Calculated properties

* HCl adsorbed on Mo(110) already carrying 8.9 Cl adatoms per square nanometre, 1.12 nm² surface supercell: optB88-vdW//rev-vdW-DF2 (remark: the same calculation in rev-vdW-DF2 missed its lab check on clean surfaces; an adsorbed state may be short-lived; it binds differently on the clean surface) shift in adsorption energy vs. the clean surface (positive if weaker) 0.14 eV